{"formula": "amorphous HfO2 with 6.7×10¹⁴ OH/cm²", "case": "reaction O-H* + Hf(NMe2)4 → O-Hf(NMe2)3* + HNMe2 (Hf(NMe2)4 = tetrakis(dimethylamido)hafnium) at a full inhibitor layer of hexafluoroacetylacetone (enol) (bound by Hhfac + OH* → C5HO2F6* + H2O; 2.5 per nm²), 1.19 nm² cell", "xc": "r²SCAN+rVV10", "remark": "not checked against measurements; a surface atom is drawn up, over an unknown barrier; an unconfirmed saddle; one patch of a glass that a learned potential made", "saddle-point energy relative to the isolated reactants [eV]": 1.41, "activation energy from the adsorbed state [eV]": 2.08, "increase in TS energy caused by the inhibitor, relative to the uninhibited surface, each at its best site [eV]": 3.46}
{"formula": "ytterbium substituting for aluminum at the 180-degree domain wall on (11-20) in wurtzite AlN", "case": "the armchair inversion boundary, charge 0, one defect per 107 Å² of wall, wall moving held flat", "xc": "HSE06 on r²SCAN+rVV10 geometries", "remark": "not checked against measurements", "activation energy for the domain wall to step through the defect (easier direction) [eV]": 1.837, "domain-wall step barrier through the defect, harder direction [eV]": 1.837, "Ea for domain-wall motion past the defect (overall, easy direction) [eV]": 2.115, "overall migration barrier of the domain wall past the defect in the harder direction [eV]": 2.115, "energy barrier for moving the defect-free domain wall over the same wall area [eV]": 2.017}